Compound	Symmetry	Method	Result
YAuIn2	Cmcm	r²SCAN	unscreened plasma energy of free electrons 3.84 eV; least unscreened plasma energy over polarisations 3.42 eV; lowest plasmon 12.35 eV; plasmonic quality −ε1/ε2 at 633 nm 0.02; sunlight absorbed by an opaque piece 42 %; daylight through a 10 nm film 19 %
AgAu6Al2	C2/m	r²SCAN	unscreened plasma energy of free electrons 6.25 eV; least unscreened plasma energy over polarisations 5.73 eV; plasmonic quality −ε1/ε2 at 633 nm 1.4; sunlight absorbed by an opaque piece 22 %; daylight through a 10 nm film 27 %; width of hyperbolic range 0.00 eV